DFT results

In₃Cu₂Ti₃ (P6̄2m) by hybrid DFT (HSE06) => DOS near EF (about ±0.4 eV) 0.406 states/eV per atom, DOS spin polarization near EF -48.63 %, highest spin magnetic moment among all atomic sites 0.313 μB
Pd₃W (I4/mmm), Li dopant on a Pd site (site 2 of 2), x_Li = 3.7% by DFT (r2SCAN) => DOS near EF (about ±0.4 eV) 0.622 states/eV per atom